First-principles data

harmonic transition-state theory on r²SCAN+rVV10//rev-vdW-DF2 run on reaction SiHCH3* → SiCH3* + H* on Si-terminated ZrSi2(021) (axes c < a < b) (remark: the same calculation in rev-vdW-DF2 missed its lab check on barriers) finished: base-10 logarithm of the forward reaction rate constant in s⁻¹ at 200 °C = 10.8, base-10 logarithm of the forward reaction rate constant in s⁻¹ at 300 °C = 11.3, base-10 logarithm of the forward reaction rate constant in s⁻¹ at 400 °C = 11.6, log10 of the reverse reaction rate per site in s⁻¹ at unit coverages and 300 °C = 6.7
ωB97M-V//ωB97X-D3(BJ) run on gas-phase dissociative electron attachment e⁻ + ZnMe(NC4H8) → ZnMe + NC4H8⁻, ligand: pyrrolidino (remark: not checked against measurements) finished: 0 K thermochemical threshold energy = 2.42 eV
r²SCAN ΔSCF on r²SCAN+rVV10 geometries run on hydroxylated (0001) surface of α-Al2O3 with a bridging OH density of 15.3 nm⁻², W atom (in F5W; bonded to 5 F, and to O of the surface) of the adsorbed product of the step O-H* + WF6 → O-WF5* + HF, 0.73 nm⁻² coverage (remark: its lab check passed, but had no case like this; its calibration, in a metal, may not carry over; the product may have lower forms; less sure, as electrons probably drifted into a level that the hole pulls down; functionals disagree widely; less sure for a transition metal in a compound) finished: tungsten 4f7/2 ionisation energy referred to the adsorbate-free surface's vacuum level after calibration against a single measured line = 41.25 eV
ωB97M-V//PBE0-D3(BJ) run on the gas-phase reaction Ir(MeCp)(chd) + H2 → IrH(chd) + MeCpH, chd: 1,3-cyclohexadiene (remark: not checked against measurements; the saddle lies below the separated products; oxidative addition wasn't searched) finished: enthalpy of activation, ΔH‡, at T = 298 K for a single step, with separated reactants as the zero of enthalpy = 158.0 kJ mol⁻¹, single-step activation free energy from separated reactants at 298 K and 1 bar = 194 kJ mol⁻¹, single-step activation free energy from separated reactants at 500 K and 1 bar = 219 kJ mol⁻¹, single-step activation free energy from separated reactants at 700 K and 1 bar = 245 kJ mol⁻¹
PBEsol on HSE06 geometries run on m-HfO2, interstitial oxygen complexed with hydrogen at an interstitial site (O_i–H_i), charge 0, spin 1/2, about C1 symmetry, nucleus: O with 1 O at 2.02 Å, 3 Hf at 2.18 to 2.19 Å and 1 H at 2.28 Å, with the most spin (remark: this charge is never the stable one) finished: ¹⁷O hyperfine coupling (A_xx + A_yy + A_zz)/3 = -28.2 MHz, ¹⁷O dipolar hyperfine coupling T (A∥ = a_iso + 2T) = -93.6 MHz, ¹⁷O quadrupolar coupling constant C_Q = -7.84 MHz, local spin population from Voronoi analysis = 0.576 electrons
r²SCAN + Boltzmann transport run on TiAl3-type Pd3Ta (remark: this method missed its lab check) finished: phonon-limited electrical resistivity along a at 673 K = 21.2 μΩ·cm, ρ_ph along the c axis at 673 K = 29.6 μΩ·cm, directionally averaged electron-phonon resistivity at 673 K = 23.4 μΩ·cm
r²SCAN+rVV10//rev-vdW-DF2 run on the reaction MoCp2Cl2* → MoCpCl2* + (Cp)* on Mo(110) (remark: this method puts whole depositions too far uphill) finished: energy change of the surface reaction, each species adsorbed on its own = -3.16 eV
DD-RSH-CAM run on ZnInGaO4 [R3m], Mg on Ga's site (remark: a lower state may be missing; the host's gap may be too wide; this method missed its lab check) finished: (0/-) acceptor level above the valence band = 1.92 eV, (0/-) acceptor level below the conduction band = 2.54 eV
r²SCAN with HSE06 band edges run on alpha-Si3N4 [P31c], interstitial Au (remark: a lower state may be missing) finished: zero-phonon line for hole capture in charge state 0 = 3.56 eV, lattice reorganization energy λ (h⁺ capture, initial q = 0) = 0.82 eV, avg. phonon energy (h⁺ capture at q = 0) = 72 meV, HR factor S, lower limit (h⁺ capture, charge state 0) = 11.4, classical hole capture barrier (q = 0) = 2.26 eV, luminescence band width at 300 K for capture of a hole by the defect with charge 0 = 0.61 eV
ωB97X-D3(BJ) run on gas-phase ligand exchange Rh(Me-amd)(CO)2 + BH3 → RhH(CO)2 + BH2N(C(CH3)(NCH3))(CH3), Me-amd: N,N'-dimethylacetamidinate finished: r(Rh–N) of the reacting bond in the first reactant = 2.07 angstrom, MBO(Rh–N) for the reacting bond in the first reactant = 0.93, Hirshfeld atomic charge on rhodium in reactant 1 = 0.22 e, length of the boron–hydrogen bond that reacts in the second reactant = 1.20 angstrom, MBO of the reacting B–H bond in reactant 2 = 0.98, boron partial charge in reactant 2 (Hirshfeld scheme) = 0.18 e
rev-vdW-DF2 run on CH3O adsorbed on Al-terminated θ-CuAl2(001) finished: closest O(ads)–Al(surf) contact = 1.89 angstrom, length of the C–H bond in the adsorbed state = 1.10 angstrom, length of the C–O bond in the adsorbed state = 1.45 angstrom
DFT-r2SCAN run on amorphous indium-gallium oxide (3:1 In:Ga), In atom (neighbours O at 2.10, 2.13, 2.16, 2.26, 2.27 and 2.29 Å; nearest metal In at 3.13 Å; 4.31 Å from the defect) at an O vacancy (charge +1; the missing O was bonded to 1 In and 2 Ga; nearest metals Ga at 1.7 Å, In at 2.1 Å, Ga at 2.1 Å, Ga at 3.2 Å and In at 3.2 Å) (remark: a learned potential made the glass; this form is never the stable one in HSE06) finished: local s spin magnetization inside the PAW sphere = 0.003 electrons, p-electron spin moment of the atom within its PAW sphere = 0.002 electrons, d-orbital spin population in the atom's PAW sphere = 0.001 electrons
harmonic transition-state theory on r²SCAN+rVV10//rev-vdW-DF2 run on SiBrI* → SiBr* + I* on the Si-terminated tetragonal MoSi2(112) surface (remark: the same calculation in rev-vdW-DF2 missed its lab check on barriers; the surface itself rearranges) finished: log10 of the reverse reaction rate per site in s⁻¹ at unit coverages and 300 °C = 8.1
ωB97X-D3(BJ) run on ReF6···SiH3 pre-reaction complex for gas-phase abstraction leading to ReF5 + SiH3F, spin triplet finished: entropy relative to the separated reactants at 298 K and 1 bar = -77.2 J/(mol K), q_Hirshfeld (first reactant fragment) = 0.03 e, net spin population on the first reactant fragment = 1.02
PBE0-D3(BJ) run on the gas-phase reaction SeF2 + NH3 → SeF(NH2) + HF finished: absolute wavenumber of the transition state's imaginary normal mode = 761 cm-1, breaking N-H bond length in the transition state = 1.263 angstrom, breaking Se-F bond length in the transition state = 2.256 angstrom, forming F-H bond length in the transition state = 1.124 angstrom, forming Se-N bond length in the transition state = 2.000 angstrom
DFT-r2SCAN run on a-InGaZnO (In:Ga:Zn = 1:3:6), O atom (bonded to 1 In, 1 Ga and 1 Zn at 1.83 to 2.09 Å) (the lower in coupling of 2 such), defect-free, melt-quenched sample 4 (remark: such values missed their lab check; a learned potential made the glass) finished: C_Q (e²qQ/h) of ¹⁷O = 4.55 MHz, asymmetry parameter η of the electric field gradient tensor = 0.19
LAK on r²SCAN geometries run on a-InGaZnO (In:Ga:Zn = 3:1:2), Ga atom (bonded to 4 O; 3.67 Å from the defect) at interstitial H (charge +1; as a hydroxyl; nearest metals Zn at 2.5 Å, In at 2.5 Å, Zn at 2.7 Å, In at 2.8 Å and Ga at 3.5 Å) (remark: such values missed their lab check; a learned potential made the glass; includes a lasting rearrangement of the glass) finished: nuclear quadrupole coupling constant C_Q of ⁷¹Ga = 12.7 MHz
LAK on r²SCAN geometries run on amorphous gallium-zinc oxide (2:1 Ga:Zn), O vacancy (charge +1; the missing O was bonded to 3 Ga; nearest metals Ga at 1.5 Å, Ga at 2.0 Å, Ga at 2.9 Å, Zn at 3.4 Å and Ga at 3.5 Å) (remark: not checked against measurements; a learned potential made the glass; this form is never the stable one in HSE06) finished: standard deviation σ of the entire In, Ga and H hyperfine pattern in ESR = 57.5 mT, second-moment width √M_2 of the full In, Ga and H ESR hyperfine envelope omitting the nucleus with the largest share of M_2 = 37.6 mT, normalized participation ratio of the spin density (~170-atom cell) = 0.048
r²SCAN+SOC + Boltzmann transport with a constant mean free path run on LaOs2 [P63/mmc], r2SCAN structure (remark: not checked against measurements) finished: transverse ordinary magnetoresistance Δρ/ρ_0 (three-axis mean, B × mean free path = 100 T·nm) = 1.4 %, transverse ordinary magnetoresistance Δρ/ρ_0 (three-axis mean, B × mean free path = 1000 T·nm) = 44 %, longitudinal orbital MR (three-axis average, field × mean free path = 100 T nm) = 0.35 %, longitudinal orbital MR (three-axis average, field × mean free path = 1000 T nm) = 8.7 %
transition-state theory on CCSD(T)//PBE0-D3(BJ) run on the gas-phase reaction SiH3(NsBu2) + HF → SiH3F + HNsBu2 (remark: not checked against measurements; the barrier from the reactants' complex may be much higher) finished: log10(k′/s⁻¹), with k′ the pseudo-first-order rate constant at 100 Pa co-reactant and 200 °C = -0.1, log10(k′/s⁻¹), with k′ the pseudo-first-order rate constant at 100 Pa co-reactant and 300 °C = 0.2, log10(k′/s⁻¹), with k′ the pseudo-first-order rate constant at 100 Pa co-reactant and 400 °C = 0.5
DFT-r2SCAN run on Ta2N [P-31m, no. 162], lithium diffusion via vacancies, on the Ta sublattice, in a pair with one Ta vacancy finished: Bader charge on Li at the saddle point = 0.85 e, transition-state lithium magnetic moment = 0.0 μB, transition-state relaxation volume = -6.3 Å³, closest Li-N contact in the saddle-point configuration = 2.03 angstrom, closest Li-Ta contact in the saddle-point configuration = 2.62 angstrom
r²SCAN+rVV10 run on 2H-MoS2 [P63/mmc, no. 194], lanthanum dopant on a molybdenum site (La_Mo) finished: net atomic charge of La from Bader analysis, defect charge state 0 = 1.57 e, net atomic charge of La from Bader analysis, defect charge state -2 = 1.52 e, net atomic charge of La from Bader analysis, defect charge state -3 = 1.48 e
optB88-vdW//PBE0-D3(BJ) run on gas-phase reaction Al(CH2CHCH2)Cl2 → Al(CH2CHCH2)Cl + Cl (remark: not checked against measurements) finished: heat of reaction, ΔH, at 298 K = 456.6 kJ mol⁻¹
ωB97M-V//PBE0-D3(BJ) run on gaseous Fe(mmp)3, mmp: 1-methoxy-2-methyl-2-propoxo finished: energy of the quartet relative to the sextet = 51.4 kJ/mol
r²SCAN+rVV10 run on HfO2 (polar orthorhombic, No. 29) doped with In and Ta on 12.5% and 12.5% of the cation sites respectively, zero stress, single Hf24In4Ta4O64 SQS cell, homogeneous polarization switching with polar and spacer layers interchanged finished: average anion displacement relative to the cations = 0.569 angstrom, mean effective charge of an anion over its switching displacement = -1.95 e
ωB97M(2)//PBE0-D3(BJ) run on gas-phase reaction [Al(OtBu)3]2 → 2 Al(OtBu)3 (remark: not checked against measurements) finished: 298 K dissociation enthalpy = 271.3 kJ mol⁻¹
scalar-relativistic Hartree-Fock run on an isolated pair of neutral O and As atoms, lowest electronic state found, relative to the separate atoms (remark: not checked against measurements) finished: potential energy of interaction with the atoms 0.45 Å apart = 736.4 eV, potential energy of interaction with the atoms 0.5 Å apart = 538.7 eV, potential energy of interaction with the atoms 0.6 Å apart = 307.3 eV, potential energy of interaction with the atoms 0.7 Å apart = 186.4 eV, potential energy of interaction with the atoms 0.8 Å apart = 114.2 eV, potential energy of interaction with the atoms 0.9 Å apart = 66.44 eV
DFT-r2SCAN run on δ-Ga finished: lattice parameter a (hexagonal setting) = 9.027 angstrom, c (hexagonal axes) = 16.955 angstrom
ωB97M-V//r²SCAN+rVV10 run on OH-terminated β-Ga2O3(010) with 5.8 terminal OH/nm² plus 5.8 bridging OH/nm², reaction O-H* + Sn(tBu)(NMe2)3 → O-Sn(tBu)(NMe2)2* + HNMe2 (first ligand exchange), surface cell area 1.37 nm² (remark: not checked against measurements; other bonds change too) finished: reaction energy with both reactants and products at infinite separation = -1.30 eV, reaction energy from separated reactants to adsorbed products, before desorption = -1.36 eV
ωB97M-V/SMD//B3LYP-D4 with no outer waters run on [Ce(SO4)(OH)(H2O)6] in aqueous solution, dodecahedral, doublet, ligand bound by 1 sulfuryl O; ligand, in any protonation state: sulfate finished: IAO charge on Ce = 1.38 e, IAO-derived net charge of bound SO4 = -1.56 e, average intrinsic atomic orbital (IAO) charge per coordinated water molecule = 0.11 e, q_IAO(OH ligand) = -0.51 e, IAO charge on the most positive H = 0.427 e, net spin population (α − β) on Ce = 1.01
B2GP-PLYP-D3(BJ)//ωB97X-D3(BJ) run on gaseous RuO(OH)⁻, singlet, anion of: hydroxooxoruthenium (remark: a ground state's spin is unsure) finished: electronic energy of the S = 2 state with respect to the S = 0 state = 0.39 eV, E(triplet) − E(singlet) = 0.32 eV
HSE06 ΔSCF on r²SCAN geometries run on amorphous In-Zn oxide (In:Zn = 5:1), In atom (with a share of the trapped electrons; neighbours O at 2.12, 2.15, 2.22 and 2.23 Å; nearest metal In at 3.11 Å; 2.85 Å from the defect) at interstitial H (charge -1; as a hydroxyl; nearest metals In at 2.6 Å, In at 2.7 Å, In at 2.8 Å, In at 2.9 Å and In at 2.9 Å) (remark: not checked against measurements; a learned potential made the glass; it may ionize in a larger cell; metals trap two of the electrons, and in HSE06 such forms are almost never as stable as charge +1; includes a lasting rearrangement of the glass; without the cell's charged background, about 0.2 eV higher per unit of positive charge) finished: XPS chemical shift ΔE_b of the In 3d level relative to its mean in the defect-free film = -0.73 eV